First-principles data

amorphous SiO2 with 4.1 OH/nm², reaction O-H* + HfCpCl3 → O-Hf(C5H5)Cl2* + HCl (HfCpCl3 = trichloro(cyclopentadienyl)hafnium) at a full inhibitor layer of bis(dimethylamino)dimethylsilane (bound by SiMe2(NMe2)2 + H* → SiC4H12N* + C2H7N; 2.1 per nm²), surface cell area 1.45 nm², p = 10 Pa; transition-state theory on r²SCAN+rVV10 (remark: not checked against measurements; one patch of a glass that a learned potential made; the slab has a lower form; with estimated vibrations); log10 of the site-normalised net rate (s⁻¹) at 150 °C, parallel reactions not considered -5.8; log10 of the site-normalised net rate (s⁻¹) at 250 °C, parallel reactions not considered -5.2; log10 of the site-normalised net rate (s⁻¹) at 350 °C, parallel reactions not considered -4.8
InGaZnO4 (amorphous), O atom (bonded to 2 In and 2 Ga; 3.88 Å from the defect) at interstitial H (charge -1; as H on metal; nearest metals In at 1.8 Å, Zn at 2.0 Å, Ga at 2.9 Å, Ga at 3.0 Å and Ga at 3.2 Å); DFT (r2SCAN) (remark: such values missed their lab check; a learned potential made the glass; usually not the lowest form at this charge; includes a lasting rearrangement of the glass); ¹⁷O QCC (C_Q) 2.40 MHz; quadrupolar asymmetry 0.49